First-principles data

the reaction CH3OH* → CH2OH* + H* on Ru(0001) precovered with 2.9 PF3 per nm², 1.02 nm² cell | rev-vdW-DF2 (remark: this method missed its lab check on clean surfaces' barriers; any barrier to entering the layer is left out) | apparent activation energy relative to the gas-phase reactant -0.22 eV